Computed values

Calculations on *CH3CH2CHC → *CH3CHCHC + *H on Al3Ti(110) (Al-terminated) with rev-vdW-DF2 (remark: this method missed its lab check) yield an activation barrier from the adsorbed reactant of 1.23 eV.

Calculations on the aqueous cleavage of the Mo-O bond of MoO2(OH)-OMoO2OH (a cluster model of MoO3) by acid hydrolysis with H3O⁺ (3 further explicit waters, etchant at 1 mol/L, hydrolysis) with ωB97M-V/SMD//B3LYP-D4 (remark: this method missed its lab check; in ωB97M-V/SMD it lies below a neighboring minimum, so is no barrier from that side; probably too high, as the hydronium must stay beside the bond; includes the metal's uptake of water; the metal may hold too few waters; forms with a further bridge, which can be much lower, were left out) yield a Gibbs energy of the transition state relative to the separated reactants (Mo-O breaks, 25 °C) of 55.0 kJ/mol.